Simulation summary

At the r2SCAN+rVV10 level, a neutral Ta-on-Hf antisite defect (TaHf) in HfTaNbC3 (P3m1) (24-atom cell) shows a DOS near EF (about ±0.4 eV) of 0.295 states/eV per atom.
At the PBE level, Ru replacing Co (RuCo) in fluorite-type cobalt disilicide (Fm-3m) (1 in 8) shows a DOS near EF (about ±0.4 eV) of 0.383 states/eV per atom.